crystal & symmetry & system & functional & remark & result \\
\hline
Ni$_2$AlSi & P4/mmm & - & r2SCAN & - & formation enthalpy -0.54 eV atom⁻¹ \\
Tl$_7$InO$_{12}$ & R$\bar{3}$ & - & HSE06 with spin-orbit coupling & - & computed band-gap energy 0.46 eV \\
MnTa7Nb8S8 & P4mm & double counting: fixed, bands: pbesol, kelvin: 600 & PBEsol+DMFT at 600 K with a fixed double counting & - & percentage of magnetic-ion-derived states at the poorer edge of the DMFT gap E$_g$, reported as 0 if E$_g$ is zero or set by a wide band 0.00 % \\
NbSn & Immm & non-spin-polarized & r2SCAN & - & formation enthalpy -0.07 eV atom⁻¹ \\
BaZnAs$_2$O$_5$ & Cmcm & - & r2SCAN & - & formation enthalpy -1.87 eV atom⁻¹ \\
AlWO$_2$Cl$_4$ & C2/m & - & r2SCAN & - & computed band-gap energy 1.79 eV \\
La$_2$NiInO$_6$ & P2$_1$/c & - & r2SCAN & - & volume per atom 12.9 A^3/atom \\
Ba2La2NiAs4 & P21/m & - & r2SCAN & the magnetic order is undecided & max. atomic moment 0.34 μB; spontaneous magnetization 0.00 T; absolute DOS spin polarization at E$_F$ 0.00 %; E(lowest non-FM order) − E(FM) -2 meV per magnetic atom \\